r²SCAN run on NbFeGe (space group No. 62) finished: ρλ along the worst axis = 28.0 ×10⁻¹⁶ Ω m²
r²SCAN run on IrPd2Zn8 (space group Immm) finished: ρλ along the worst axis = 17.4 ×10⁻¹⁶ Ω m²
r²SCAN run on EuScAs (space group No. 139) finished: ρλ along the worst axis = 55.7 ×10⁻¹⁶ Ω m², current spin polarization = 56 %
r²SCAN run on NiRh2Zn (space group No. 119) finished: ρλ along the worst axis = 18.5 ×10⁻¹⁶ Ω m²
r²SCAN run on Pt3Ga5Si (space group C2/c) finished: ρλ along the worst axis = 13.0 ×10⁻¹⁶ Ω m²
r²SCAN run on ScTaC2 (space group R-3m) finished: ρλ along the worst axis = 27.8 ×10⁻¹⁶ Ω m²
r²SCAN run on Pu2Rh3Al (space group No. 166) finished: ρλ along the worst axis = 22.7 ×10⁻¹⁶ Ω m²
r²SCAN run on NdGa2 (space group No. 191) finished: ρλ along the worst axis = 19.1 ×10⁻¹⁶ Ω m²
r²SCAN run on La6Zn5 (space group No. 71) finished: ρλ along the worst axis = 21.0 ×10⁻¹⁶ Ω m²
r²SCAN run on Ca2ZrNbN4 (space group No. 10) finished: ρλ along the worst axis = 21.0 ×10⁻¹⁶ Ω m²
r²SCAN run on ZrNb2V9 (space group No. 166) finished: ρλ along the worst axis = 27.4 ×10⁻¹⁶ Ω m²
r²SCAN+rVV10 run on In3SnBi2 (space group No. 15) finished: ρλ along the worst axis = 20.2 ×10⁻¹⁶ Ω m²